r²SCAN on HSE06 geometries run on Si-I, Fe interstitial (Fe_i), charge +1, spin 3/2, about C3v symmetry, nucleus: Si with 4 Si at 2.35 to 2.39 Å and 1 Fe at 2.78 Å, 2.78 Å from the atom with the most spin, mean of 3 alike (remark: the isotropic part lacks core polarization) finished: ²⁹Si isotropic hyperfine coupling constant = -3.73 MHz, axial spin-dipolar term b of the ²⁹Si A-tensor (A∥ = a_iso + 2b) = 0.91 MHz